crystal, space group, method, density of states within about 0.2 eV of the Fermi energy [states/eV per atom]
Mg6AuAg, I4/mmm, HISS+SOC, 0.256